{"formula": "clean anatase TiO2(101) surface", "case": "surface Ti atom (bonded to 5 O, and to As of the adsorbate; 0.8 Å below the adsorbate-free surface's top heavy atom) beside intact adsorbed AsH3, adsorbed at an areal density of 0.86/nm²", "xc": "r2SCAN+rVV10", "min. Ti-O bond distance [Å]": 1.82, "largest bond length d(Ti–O) [Å]": 2.03, "substrate–adsorbate bond distance d(Ti–As) [Å]": 2.90}